[r2SCAN] terbium indium fluoride (TbInF4) (#156), (20-21) face: γ_surf = 0.34 J/m2
[r2SCAN] Ni-Be compound NiBe2 (#227), spin-orbit: if heavy: logarithmic moment ω_log of the Eliashberg spectral function at the r2SCAN level, after any spin-orbit correction = 34.7 meV, defect-free London length λ_L calculated with r2SCAN, including the spin-orbit correction if any = 38 nm, r2SCAN superconducting coherence length in the clean limit, including any spin-orbit correction = 569 nm, λ_ep⟨(ħω)²⟩ in r²SCAN, including any correction for spin–orbit coupling = 948 meV²